Computed values

Q: What does hybrid DFT (HSE06) give for a Si-on-C antisite (Si(C)) in 4H-SiC (4H polytype, charge +1, spin 1/2, on the quasi-cubic site of C, about C1 symmetry, nucleus: C with 4 Si at 1.87 to 1.91 Å, 3.11 Å from the atom with the most spin, mean of 2 alike)?
A: The principal ¹³C hyperfine value (smallest in size) is 3.97 MHz, the principal ¹³C hyperfine value (middle in size) is 4.19 MHz, the principal ¹³C hyperfine value (largest in size) is 40.5 MHz and the core-polarization part of the isotropic ¹³C hyperfine coupling is -13.8 MHz.